First-principles data

compound & space group & system & functional & result \\
\hline
Ti$_{4}$SiBi$_{2}$ & I4/mcm, #140 & (1 0 1) facet, film 11.1 angstroms in thickness & HSE06 & work function 3.76 eV \\
Pt5S4Se3Te3 & P1 & P substituting for S (site 4 of 4), 1 in 8 & HSE06+D3(BJ) & density of states within about 0.4 eV of the Fermi level 0.136 states/eV per atom \\